Simulation summary

Formula & Symmetry & System & Functional & Remark & Surface energy γ [J m⁻²] \\
\hline
rhombohedral MnFe3Si4 & No. 146 & (10-11) face & r²SCAN & - & 1.95 \\
CaIr2Be2 & I4/mmm & (103) surface & r²SCAN & - & 1.37 \\
orthorhombic LaHg2Ga3 & No. 63 & (021) face & r²SCAN & - & 0.62 \\
trigonal Si5C5H2 & No. 156 & (11-20) face & r²SCAN+rVV10 & - & 3.00 \\
Cs2CaSiO4 & I-4 & (101) surface & r²SCAN & may be polar & 0.60 \\
Sc2NiBi2 & R3m & (0001) surface, no spin & r²SCAN+rVV10 & - & 1.31 \\
Al2F7 & R3m & (10-11) surface & r²SCAN & may be polar & 0.80 \\
cubic WFeSi & No. 216 & (100) face, without spin polarization & r²SCAN & may be polar & 3.44 \\
hexagonal ScTi2GeN2 & No. 194 & (10-11) face & r²SCAN & - & 1.71 \\
tetragonal RbCuTe & No. 129 & (113) face & r²SCAN+rVV10 & - & 0.26 \\
triclinic Li18Cd11In2Sn9S39 & No. 1 & (-111) face & r²SCAN & - & 0.26 \\
tetragonal PtCu2Be9 & No. 115 & (110) face & r²SCAN & - & 2.46 \\